DFT results

When AlZn2 (P4/mmm) is calculated with r2SCAN, the magnetic moment is 0.0 μB per atom.
When Bi2Ge2S5 (P-3m1) is calculated with vdW-DF3-opt2, the magnetic moment is 0.0 μB per atom.
When SnCr2O6 (P42/mnm) is calculated with r2SCAN, the magnetic moment is 0.4 μB per atom.
We ran r2SCAN on Nb6SrO16 (Amm2) and found that its magnetic moment is 0.0 μB per atom.
We ran r2SCAN on Y5Si3N9 (Cmce) and found that its magnetic moment is 0.0 μB per atom.
We ran HSEsol on Mg2As2O7 (Fd-3m) and found that its magnetic moment is 0.0 μB per atom.
We ran r2SCAN on La2ScZrN4 (P-3m1) and found that its magnetic moment is 0.0 μB per atom.
We ran r2SCAN on Zr4MoC4N (P63/mmc) and found that its magnetic moment is 0.0 μB per atom.
When Ti6Hf2ScN11 (P-1) is calculated with r2SCAN, the magnetic moment is 0.0 μB per atom.
When Sr6O5 (P-1) is calculated with r2SCAN+rVV10, the magnetic moment is 0.0 μB per atom.
We ran r2SCAN+rVV10 on Tl4ScIn3Se8 (R-3m) and found that its magnetic moment is 0.0 μB per atom.
We ran r2SCAN+U on VHfLi2O4 (I-4m2) and found that its magnetic moment is 0.0 μB per atom.
We ran r2SCAN on NiMo3Ge3Si (R3) and found that its magnetic moment is 0.0 μB per atom.
When Ag9Li4Te2 (P-3) is calculated with r2SCAN, the magnetic moment is 0.0 μB per atom.
When CdHg3Ca2O6 (C2/m) is calculated with r2SCAN, the magnetic moment is 0.0 μB per atom.
When Zr11Ge5O32 (P-4) is calculated with r2SCAN, the magnetic moment is 0.0 μB per atom.
When CrZr2O4(AsO4)2 (Pbcn) is calculated with r2SCAN, the magnetic moment is 0.0 μB per atom.
When TiLuSi (I4/mmm) is calculated with PBEsol, the magnetic moment is 0.0 μB per atom.
When Bi3YO6 (R3c) is calculated with r2SCAN, the magnetic moment is 0.0 μB per atom.
We ran r2SCAN on Sr2ZnGe3P6O24 (P1) and found that its magnetic moment is 0.0 μB per atom.
We ran r2SCAN on Ti2CBi2 (R-3m) and found that its magnetic moment is 0.0 μB per atom.
When MoMgO4 (R-3) is calculated with r2SCAN+rVV10, the magnetic moment is 0.0 μB per atom.
We ran r2SCAN on BaPb3-type Al3Y and found that its magnetic moment is 0.0 μB per atom.
When Au6W9Si16 (I4/mmm) is calculated with r2SCAN, the magnetic moment is 0.0 μB per atom.